Task: estimate the optB88-vdW on rev-vdW-DF2 geometries result for an ordered monolayer of the amine C6H7N (R-NH2 → RNH2*, R = phenyl) on bare NiAl(110) (3.46 molecules per nm², 2 per cell) (remark: this kind of calculation missed its lab check; such changes were mostly too negative; noisy by about 0.05 eV).
Answer: Φ$_{coated}$ − Φ$_{uncoated}$ -1.94 eV

Task: estimate the RPBE//rev-vdW-DF2 result for the elementary step AlCl3* → AlCl2* + Cl* on IrAl(110) (Al/Ir termination, PF3 precoverage 2.9 nm⁻²) (periodic surface cell of 1.02 square nanometres) (remark: the clean surface's value is doubtful).
Answer: transition-state destabilisation relative to the clean surface, both energies referenced to the gas (positive = less stable) 0.49 eV

Task: estimate the HSE06 result for a fluorine–silicon defect pair (F$_{\mathrm{O}}$–Si$_{\mathrm{Y}}$) in cubic Y$_2$O$_3$ [Ia-3, cubic] (in its lowest form at each charge) (remark: not checked against measurements).
Answer: (0/-) CTL above the VBM 5.08 eV, pressure coefficient of ε(0/-1) − E$_V$ 51 meV/GPa and rate of change with pressure of E$_C$ − E$_T$ for the (0/-1) level -22 meV/GPa

Q: What does rev-vdW-DF2 give for the band of the symmetric C-H stretch of CH3 bonded to N (5 modes per cell) at the reacting site after the step Hf(NMe2)4 → Hf(NMe2)3* + NMe2* on bare iridium (111) substrate (1.0 nm² cell) (remark: not checked against measurements; the product may have lower forms)?
A: The IR intensity per cell with the field normal to the surface is 90 km/mol.

Q: What does LDA give for a stack of α-In2Se3 (fourfold side up), α-In2Se3 (fourfold side down) and α-In2Se3 (fourfold side down) (bottom to top) in AcBbA CaAbC BcCaB stacking (sites lettered from the bottom, anions in capitals) (remark: not checked against measurements)?
A: The in-plane lattice constant held at the single-layer value is 3.982 Å.

Q: What does PBE0-D3(BJ)/SMD//B3LYP-D4 give for the aqueous-phase oxidation of Ga(OH)$_2$(H$_2$O)-NH$_2$ (a model cluster for GaN) with H$_2$O$_2$ at the Ga-N bond (3 further explicit waters, etchant at 1 mol/L, multistep oxidation) (remark: this method missed its lab check; includes the metal's uptake of water; the metal may hold too few waters)?
A: The Gibbs free energy of the first transition state (Ga-O bond formation and 2 H transfers) relative to the separated reactants at 25 °C is 47.3 kJ/mol.

Task: estimate the HSE06 on r2SCAN geometries result for an O atom (bonded to 2 Ga and 1 Zn; 2.87 Å from the defect) (the lower in coupling of 2 such) at an O vacancy holding one H (charge +1; as H on metal; the missing O was bonded to 1 Ga and 3 Zn; nearest metals Ga at 1.8 Å, Zn at 2.0 Å, Zn at 2.3 Å, Zn at 2.8 Å and Ga at 3.4 Å) in a-InGaZnO (In:Ga:Zn = 1:3:6) (remark: such values missed their lab check; a learned potential made the glass).
Answer: ¹⁷O QCC (C_Q) 5.07 MHz

Q: What does DD-r2SCAN give for aluminum on the scandium site (Al$_{\mathrm{Sc}}$) in cubic Sc$_2$O$_3$ [Ia-3, cubic] (on the Sc site with 6 O neighbours at a mean 2.12 Å, net spin 0 μB at charge 0 and 1 μB at charge -1) (remark: such values missed their lab check)?
A: The vertical optical ionization energy, electron to the conduction band, initial charge state -1 is 1.91 eV and the vertical emission energy for radiative capture of a hole by the defect in charge state -1 is 4.80 eV.

Q: What does LDA give for polar orthorhombic (Pca21) HfO$_2$ with Sr on 6.25% of the cation sites and W on 6.25% of the cation sites (stress-free, one quasi-random Hf28Sr2W2O64 cell, single domain, axis 1 the long one and 3 along the polarization as counted from fluorite) (remark: not checked against measurements)?
A: The C11 is 380 GPa, the C22 is 388 GPa, the C33 is 369 GPa, the C23 is 136 GPa, the C13 is 126 GPa and the C12 is 156 GPa.

Task: estimate the r2SCAN+rVV10 result for an O atom (bonded to 2 H, and to Ge of the surface) of intact adsorbed H2O on clean Ge(100)-p(2×2) surface with asymmetric dimers (coverage 0.78 per nm²).
Answer: O–H bond length 0.97 Å, distance from adsorbate O to the bonded surface Ge atom 2.21 Å and height relative to the topmost heavy atom of the surface before adsorption 1.3 Å

Q: What does LAK on r2SCAN geometries give for a Ga atom (bonded to 4 O; 3.73 Å from the defect) at an O vacancy (charge +2; the missing O was bonded to 1 In and 2 Ga; nearest metals Ga at 1.9 Å, Ga at 2.1 Å, In at 2.1 Å, In at 3.3 Å and Ga at 3.5 Å) in a-InGaZnO (In:Ga:Zn = 3:2:1) (remark: such values missed their lab check; a learned potential made the glass; includes a lasting rearrangement of the glass)?
A: The ⁷¹Ga quadrupole coupling constant (C_Q) is -33.6 MHz.

Task: estimate the rev-vdW-DF2 result for the dissociation of adsorbed Si$_2$H$_6$ into adsorbed SiH$_3$SiH$_2$ and H on Br-precovered Mo(110) (3.6 Br atoms per nm²) (1.12 nm² cell) (remark: a reactant or product has no intact minimum; further bonds break past the saddle).
Answer: ΔZPE‡ (forward) -0.05 eV

Q: What does vdW-DF2 give for SiH$_2$Cl$_2$ adsorbed on Pt(111)-(2×2)-O with 0.25 ML O in fcc hollows (coverage 0.94 per nm², intact) (remark: not checked against measurements; at best metastable, as a reacted form is lower in r2SCAN+rVV10)?
A: The binding energy to the surface (negative if bound) is -0.42 eV.

Task: estimate the TASK on r2SCAN geometries result for Re-doped β-Ga$_2$O$_3$ (C2/m, 4.17% of Ga sites substituted, 1.6×10²¹ cm⁻³) (periodic array of neutral dopants, site beside 6 O, at the undoped r2SCAN lattice, site symmetry m, no spin-orbit coupling) (remark: not checked against measurements; dopant states pin the Fermi level, so the carrier count is an estimate).
Answer: Re d-band center (majority spin, in the conduction band) relative to the valence band maximum 7.27 eV, bottom edge of the Re d level (majority spin) in the CB relative to the VBM 6.85 eV, upper band edge of the majority-channel Re d states in the conduction band relative to the VBM 7.68 eV, majority-spin CB Re d level occupation 0.0 % and Re site-projected fraction of the majority-channel Re d-like CB states 36 %

Q: What does PBEsol ΔSCF on r2SCAN+rVV10 geometries give for a C atom (in C2H5O; bonded to 3 H and C) of the adsorbed product of the step OH* + EtOH → OEt* + H2O on hydroxyl-terminated bixbyite In$_2$O$_3$(111) with 3.4 bridging OH groups per square nanometer (coverage 0.56 per nm²) (remark: the product may have lower forms)?
A: The C 1s BE (vs. E$_{vac}$ of the adsorbate-free surface, one-point calibration to experiment) is 289.18 eV.

Q: What does HISS give for N replacing O near the interface of an amorphous Al$_2$O$_3$ layer on amorphous InGaZnO$_4$ (1.8 Å into the amorphous InGaZnO4 from interface 2, at a site bonded to 2 In + 2 Zn) (remark: one site in one model; shallow levels aren't counted; includes a wider rearrangement of the stack; a more oxidized form may be more stable)?
A: The stable charge state at the a-InGaZnO$_4$ VBM is 5 e and the stable defect charge for the Fermi level at the bottom of the conduction band of amorphous InGaZnO$_4$ is -1 e.

Q: What does r²SCAN give for Ga_i in amorphous Ta$_4$N (relaxed from the largest voids, mean over sites) (remark: not checked against measurements; a learned potential made the glass)?
A: The dissolution energy relative to bulk Ga is -0.70 eV.

Q: What does RPBE//rev-vdW-DF2 give for CH$_3$OH* dissociation into CH$_3$* and OH* on Cl-precovered Ru(0001) (5.9 Cl/nm²) (1.02 nm² cell)?
A: The reaction barrier measured from the adsorbed reactant is 2.21 eV, the reverse barrier referenced to the products adsorbed separately is 2.07 eV, the apparent activation energy relative to the gas-phase reactant is 2.05 eV and the transition-state destabilisation relative to the clean surface, both energies referenced to the gas (positive = less stable) is 0.35 eV.

Task: estimate the r²SCAN result for an O atom (neighbours Ga at 1.84 Å (which has 4 O), Zn at 1.99 Å (3 O), Ga at 2.17 Å (5 O), Zn at 2.24 Å (3 O); 2.89 Å from the defect) at an O vacancy holding one H (charge -1; as H on metal; the missing O was bonded to 1 Ga and 2 Zn; nearest metals Ga at 1.7 Å, Zn at 2.0 Å, Zn at 2.3 Å, Zn at 2.8 Å and Ga at 3.6 Å) in amorphous Ga-Zn oxide (Ga:Zn = 1:1) (remark: not checked against measurements; a learned potential made the glass; it may ionize in a larger cell; metals trap two of the electrons; without the cell's charged background, about 0.2 eV higher per unit of positive charge; with the core hole its sign may differ).
Answer: initial-state O 1s binding energy relative to the average for oxygen in the defect-free film 0.20 eV and O 1s BE shift (initial state only, same atom, defective minus pristine) 0.61 eV

Task: estimate the PBEsol on rescaled r2SCAN geometries result for an added hydrogen atom in amorphous Cu$_{60}$Zr$_{40}$ (mean over cells, without zero-point energy) (remark: the same calculation in r2SCAN missed its lab check on diffusion barriers; a learned potential made the glass).
Answer: solution energy E$_{sol}$ at the lowest-energy site (per atom, referenced to H$_2$ gas) -0.97 eV

Q: What does PBE0-D3(BJ)/SMD//B3LYP-D4 with no outer waters give for the aqueous conversion of [Sr(C4H5O6)(H2O)7]⁺ (dodecahedral, singlet, ligand bound by 1 carboxyl O, protonated at alcohol O ×2 and carboxyl O) to [Sr(C4H5O6)(H2O)6]⁺ (capped square antiprismatic, singlet, ligand bound by 2 alcohol OH and 1 carboxyl O, protonated at carboxyl O and coordinated alcohol O ×2) (balanced by liquid water; ligand, in any protonation state: L-tartrate) (remark: not checked against measurements)?
A: The standard Gibbs free energy change at 25 °C is 15.4 kJ/mol.

Task: estimate the r2SCAN with half a core hole result for an O atom (of a hydroxyl; neighbours Zn at 1.99 Å (which has 4 O), In at 2.15 Å (5 O), Zn at 2.32 Å (5 O); H at 0.987 Å; 0.99 Å from the defect) at interstitial H (charge +1; as a hydroxyl; nearest metals Zn at 2.3 Å, Zn at 2.4 Å, In at 2.7 Å, Zn at 2.9 Å and In at 2.9 Å) in amorphous indium zinc oxide with an atomic In:Zn ratio of 2:1 (1 eV broadening, energy scale calibrated to ZnO's measured peak) (remark: such values missed their lab check; a learned potential made the glass).
Answer: leading-edge position of the O K-edge XAS at σ$_{abs}$ = 0.25 Mb 533.36 eV, centre of gravity of the oxygen K-edge X-ray absorption spectrum over 528–548 eV 539.93 eV, position of the 1st of 2 absorption peaks at the O K edge 535.8 eV and hν at the 2nd of 2 O K-edge absorption maxima 540.3 eV

Q: What does r2SCAN+rVV10 give for a bilayer of H-MoSeTe (Se-Mo-Te from the bottom) sliding from AbA BcB to AbA CaC stacking (sites lettered from the bottom, anions in capitals)?
A: The in-plane lattice constant held at the single-layer value is 3.418 Å.

Q: What does r2SCAN-D4/SMD//B3LYP-D4 with 12 explicit outer waters give for the aqueous half-reaction [CrF$_3$(H$_2$O)$_3$] + e⁻ ⇌ [CrF$_3$(H$_2$O)$_2$]⁻ + H$_2$O (remark: the method's mean absolute error on like measurements is 0.30 V)?
A: The standard reduction potential on the SHE scale is -1.13 V.